DFT results

compound  system  theory  remark  total electron-impact ionization cross section at 70 eV [Å²]  total electron-impact ionization cross section at 100 eV [Å²]  total electron-impact ionization cross section at 200 eV [Å²]  total electron-impact ionization cross section at 500 eV [Å²]  total electron-impact ionization cross section at 1000 eV [Å²]
gaseous GeH2(C2H4)  name: (ethylene)dihydridogermanium  binary-encounter-Bethe (BEB) theory on Hartree-Fock orbitals with an ωB97M-V threshold  not checked against measurements  9.96  9.31  6.98  3.92  2.34
gaseous SeHI  name: hydridoiodoselenium  binary-encounter-Bethe (BEB) theory on Hartree-Fock orbitals with an ωB97M-V threshold  not checked against measurements  9.73  8.88  6.42  3.51  2.06
gaseous RuI(CO)2  name: dicarbonyliodoruthenium  binary-encounter-Bethe (BEB) theory on Hartree-Fock orbitals with an ωB97M-V threshold  not checked against measurements; Hartree-Fock's electronic state may differ from DFT's  14.8  14.4  11.6  6.95  4.25
gaseous LaH(NHMe)2  name: hydridobis(methylamido)lanthanum  binary-encounter-Bethe (BEB) theory on Hartree-Fock orbitals with an ωB97M-V threshold  not checked against measurements; Hartree-Fock's electronic state may differ from DFT's  17.0  16.4  12.8  7.42  4.47
gaseous allyl  name: allyl radical  binary-encounter-Bethe (BEB) theory on Hartree-Fock orbitals with an ωB97M-V threshold  not checked against measurements  7.40  7.19  5.67  3.30  2.00
gaseous IrMe(CO)3  name: tricarbonyl(methyl)iridium  binary-encounter-Bethe (BEB) theory on Hartree-Fock orbitals with an ωB97M-V threshold  not checked against measurements; Hartree-Fock's electronic state may differ from DFT's  16.1  16.2  13.5  8.27  5.11
gaseous Ru(O2CH)3  name: tris(formato)ruthenium  binary-encounter-Bethe (BEB) theory on Hartree-Fock orbitals with an ωB97M-V threshold  not checked against measurements; its ionization threshold is unsure; Hartree-Fock's electronic state may differ from DFT's  16.3  17.0  14.9  9.47  5.93
gaseous AlCpH2  name: (cyclopentadienyl)dihydridoaluminium  binary-encounter-Bethe (BEB) theory on Hartree-Fock orbitals with an ωB97M-V threshold  not checked against measurements  14.3  13.7  10.6  6.08  3.66
gaseous Zr(CF3)(OMe)3  name: trimethoxo(trifluoromethyl)zirconium  binary-encounter-Bethe (BEB) theory on Hartree-Fock orbitals with an ωB97M-V threshold  not checked against measurements; Hartree-Fock's electronic state may differ from DFT's  19.4  20.1  17.4  11.0  6.83
gaseous ZnEtI  name: ethyliodozinc  binary-encounter-Bethe (BEB) theory on Hartree-Fock orbitals with an ωB97M-V threshold  not checked against measurements  13.6  12.9  10.1  6.04  3.74
gaseous SiMe2(OEt)2  name: diethoxydimethylsilane  binary-encounter-Bethe (BEB) theory on Hartree-Fock orbitals with an ωB97M-V threshold  not checked against measurements  21.6  21.4  17.3  10.3  6.25
gaseous Mo(CO)5  name: pentacarbonylmolybdenum  binary-encounter-Bethe (BEB) theory on Hartree-Fock orbitals with an ωB97M-V threshold  not checked against measurements; its ionization threshold is unsure; Hartree-Fock's electronic state may differ from DFT's  18.0  18.2  15.4  9.56  5.93
gaseous Pt(OH)  name: hydroxoplatinum  binary-encounter-Bethe (BEB) theory on Hartree-Fock orbitals with an ωB97M-V threshold  not checked against measurements; Hartree-Fock's electronic state may differ from DFT's  8.03  7.98  6.63  4.06  2.51
gaseous Ir(NO)  name: nitrosyliridium  binary-encounter-Bethe (BEB) theory on Hartree-Fock orbitals with an ωB97M-V threshold  not checked against measurements; its ionization threshold is unsure; Hartree-Fock's electronic state may differ from DFT's  9.87  9.66  7.87  4.76  2.92
gaseous CoF(CO)3  name: tricarbonylfluorocobalt  binary-encounter-Bethe (BEB) theory on Hartree-Fock orbitals with an ωB97M-V threshold  not checked against measurements; Hartree-Fock's electronic state may differ from DFT's; a ground state's spin is unsure  9.82  10.5  9.72  6.51  4.18
gaseous SbCl2(SMe)  name: dichloro(methanethiolato)antimony  binary-encounter-Bethe (BEB) theory on Hartree-Fock orbitals with an ωB97M-V threshold  not checked against measurements  16.9  16.0  12.1  6.83  4.07